1. intergranular diffusion of H along the Σ5 (210)[001] symmetrical tilt boundary in fcc Cu: GGA-PBEsol (remark: the same calculation in r2SCAN missed its lab check) E(substitutional H) − E(most stable H state there) 0.31 eV, energy of H in the interstitial position above its ground-state configuration there 0.00 eV